First-principles data

Q: What does HSE06 give for a neutral Ni-on-Sc antisite in ScNi2P2 [I4/mmm] (25-atom cell)?
A: The DOS within ~0.4 eV of EF is 0.285 states/eV per atom.

Q: What does PBEsol give for a neutral zinc-on-gold antisite (ZnAu) (8-fold site) in SrAu₄Zn₆ [P6̄m2] (supercell of 33 atoms)?
A: The DOS within ~0.4 eV of EF is 0.367 states/eV per atom.

Q: What does PBEsol give for a molybdenum-for-tantalum substitution (MoTa) in Ta₂Pd [Fmmm] (substitution level 1/18)?
A: The DOS within ~0.4 eV of EF is 0.721 states/eV per atom.

Q: What does optB88-vdW give for Ru3Ir2Cu2Al3 [P-1]?
A: The DOS within ~0.4 eV of EF is 0.896 states/eV per atom.

Q: What does r²SCAN give for Ba2AuN2 [P-1]?
A: The DOS within ~0.4 eV of EF is 0.511 states/eV per atom.

Q: What does MS-PBEl give for hexagonal BaFeO₃?
A: The DOS within ~0.4 eV of EF is 0.216 states/eV per atom, the spin polarization P close to the Fermi level is -98.24 % and the maximum local spin moment is 3.820 μB.

Q: What does rev-vdW-DF2 give for a beryllium-for-platinum substitution (BePt) in orthorhombic PtSi [Pnma] (substitution level 1/16)?
A: The DOS within ~0.4 eV of EF is 0.254 states/eV per atom.

Task: estimate the r²SCAN result for Nb substituting for Pd in B2 PdCu [Pm-3m] (1 in 16) (remark: doubtful: the average over energy may be far from the value at the Fermi level itself, and can even change the other way).
Answer: DOS within ~0.4 eV of EF 0.470 states/eV per atom

Q: What does r²SCAN give for MnFe2CoNi6 [P21/m]?
A: The DOS within ~0.4 eV of EF is 0.571 states/eV per atom, the spin polarization P close to the Fermi level is -43.84 %, the maximum local spin moment is 3.611 μB and the ΔH_mix relative to MnFe₃Ni₆ (P21/m) and MnCo₃Ni₆ (P21/m) is -23.27 meV per atom.

Task: estimate the PBEsol result for LaPtSn [P31m].
Answer: DOS within ~0.4 eV of EF 0.393 states/eV per atom

Q: What does HSE12s give for a copper-for-zinc substitution (CuZn) in PtAu₂Zn [P4mm] (substitution level 1/8)?
A: The DOS within ~0.4 eV of EF is 0.229 states/eV per atom.

Task: estimate the HLE17 result for a neutral missing ruthenium atom (VRu) (site 1 of 2) in NbWRu₂O₈ [Pmmm] (supercell of 36 atoms).
Answer: DOS within ~0.4 eV of EF 0.555 states/eV per atom